First-principles data

| Formula | Symmetry | Case | Theory | Remark | Result |
|---|---|---|---|---|---|
| GeSi3O8 | C2/m | +2% uniaxial strain along [001], other dimensions held | LDA | - | nearest-neighbor distance averaged over all atoms 1.775 Å; shortest Si nearest-neighbour distance 1.760 Å; maximum first-shell Si–neighbour separation r_max 1.853 Å |
| Cu2HgSnSe4 | I-4 | +2% biaxial strain in the (001) plane, other dimensions held | PBE | - | nearest-neighbor distance averaged over all atoms 2.528 Å; shortest Cu nearest-neighbour distance 2.463 Å; maximum first-shell Cu–neighbour separation r_max 2.492 Å |
| MoSSe | P-6m2 | +1.6% biaxial strain in the (0001) plane, other dimensions held | PBE+D3(BJ) | - | nearest-neighbor distance averaged over all atoms 2.476 Å; shortest Se nearest-neighbour distance 2.525 Å; maximum first-shell Se–neighbour separation r_max 2.525 Å |
| TiNbO4 | Cmmm | +2.25% shear strain between [010] and [001] | PBE | - | nearest-neighbor distance averaged over all atoms 2.005 Å; shortest O nearest-neighbour distance 1.990 Å; maximum first-shell O–neighbour separation r_max 2.049 Å |
| columbite-type magnesium metaniobate | - | +0.75% shear strain between [100] and [010] | PBEsol | - | nearest-neighbor distance averaged over all atoms 1.891 Å; shortest O nearest-neighbour distance 1.805 Å; maximum first-shell O–neighbour separation r_max 2.302 Å |
| vanadia | I4/mmm | on the lattice of Ta2O5 | LDA | - | nearest-neighbor distance averaged over all atoms 1.896 Å; ⟨d⟩ from the V site to its 5 NNs 1.906 Å |
| niobium metal | - | +2% biaxial strain in the (001) plane, other dimensions held | PBEsol | - | nearest-neighbor distance averaged over all atoms 2.870 Å; shortest Nb nearest-neighbour distance 2.870 Å; maximum first-shell Nb–neighbour separation r_max 2.870 Å |
| half-Heusler MnAuSb | - | on the lattice of MnPtSb | PBE | - | nearest-neighbor distance averaged over all atoms 2.697 Å; ⟨d⟩ from the Au site to its 8 NNs 2.697 Å |
| TlGaSeTe | C2 | +1.12% shear strain between [100] and [010] | PBE | - | nearest-neighbor distance averaged over all atoms 2.735 Å; shortest Se nearest-neighbour distance 2.479 Å; maximum first-shell Se–neighbour separation r_max 2.905 Å |
| ordered LiTa0.5Nb0.5O3 | Pmm2 | +2.4% shear strain between [010] and [001] | PBE | - | nearest-neighbor distance averaged over all atoms 1.937 Å; shortest Nb nearest-neighbour distance 1.789 Å; maximum first-shell Nb–neighbour separation r_max 2.008 Å |
| MgH4O2Cl2 | C2/m | +1.12% shear strain between [001] and [010] | PBE | - | nearest-neighbor distance averaged over all atoms 1.371 Å; shortest Cl nearest-neighbour distance 2.196 Å; maximum first-shell Cl–neighbour separation r_max 2.215 Å |
| SrHfO2 | R3m | - | r²SCAN | doubtful | nearest-neighbor distance averaged over all atoms 2.122 Å; cell parameter along the c axis 19.70 Å; ⟨d⟩ from the Hf site to its 4 NNs 2.060 Å |
| Sr2HfPbO6 | I4/m | on the lattice of Sr2HfSnO6 | LDA | - | nearest-neighbor distance averaged over all atoms 2.118 Å; ⟨d⟩ from the Pb site to its 6 NNs 2.098 Å |
| Mo3SnTe8 | Pmm2 | +6.75% shear strain between [100] and [001] | rev-vdW-DF2 | - | nearest-neighbor distance averaged over all atoms 2.763 Å; shortest Mo nearest-neighbour distance 2.705 Å; maximum first-shell Mo–neighbour separation r_max 2.880 Å |
| LaBiAl2O6 | Fm-3m | on the lattice of LaLuAl2O6 | PBEsol | - | nearest-neighbor distance averaged over all atoms 2.013 Å; ⟨d⟩ from the Bi site to its 12 NNs 2.629 Å |
| bct elemental tin | I4/mmm | +2.4% biaxial strain in the (110) plane, other dimensions held | r²SCAN | - | nearest-neighbor distance averaged over all atoms 3.354 Å; shortest Sn nearest-neighbour distance 3.354 Å; maximum first-shell Sn–neighbour separation r_max 3.572 Å |
| tungsten sulfide selenide | - | 2D form, +1.5% uniaxial strain along a shortest lattice vector | PBE | - | nearest-neighbor distance averaged over all atoms 2.461 Å; distance between the outermost atomic planes 3.453 Å; shortest W nearest-neighbour distance 2.412 Å; maximum first-shell W–neighbour separation r_max 2.570 Å; transverse in-plane strain ε_trans -0.294 % |
| Ga2AlP3 | P3m1 | +2.4% biaxial strain in the (0001) plane, other dimensions held | PBEsol | - | nearest-neighbor distance averaged over all atoms 2.380 Å; shortest Ga nearest-neighbour distance 2.373 Å; maximum first-shell Ga–neighbour separation r_max 2.406 Å |
| ordered W0.5Mo0.5S2 | - | 2D form, +1.5% uniaxial strain in its plane, at right angles to a shortest lattice vector, other dimensions held | PBEsol | - | nearest-neighbor distance averaged over all atoms 2.397 Å; distance between the outermost atomic planes 3.109 Å; shortest W nearest-neighbour distance 2.399 Å; maximum first-shell W–neighbour separation r_max 2.402 Å |
| WP2 | C2/m | +6.75% shear strain between [010] and [001] | PBEsol | - | nearest-neighbor distance averaged over all atoms 2.369 Å; shortest P nearest-neighbour distance 2.186 Å; maximum first-shell P–neighbour separation r_max 2.812 Å |
| Cu2CoPtAl4 | Cmmm | +2% biaxial strain in the (100) plane, other dimensions held | PBEsol | - | nearest-neighbor distance averaged over all atoms 2.554 Å; shortest Pt nearest-neighbour distance 2.626 Å; maximum first-shell Pt–neighbour separation r_max 3.024 Å |
| ordered Sn0.25Si0.25Ge0.5 | P31m | +3% biaxial strain in the (0001) plane, other dimensions held | PBEsol | - | nearest-neighbor distance averaged over all atoms 2.494 Å; shortest Si nearest-neighbour distance 2.430 Å; maximum first-shell Si–neighbour separation r_max 2.594 Å |
| ordered AgNaCl1.5Br0.5 | Pmm2 | on the lattice of Ag2Cu2Cl3Br | PBE | - | nearest-neighbor distance averaged over all atoms 2.666 Å; ⟨d⟩ from the Na site to its 6 NNs 2.735 Å |
| W3Ta | P2/m | on the lattice of W3Mo | PBE | - | nearest-neighbor distance averaged over all atoms 2.746 Å; ⟨d⟩ from the Ta site to its 8 NNs 2.755 Å |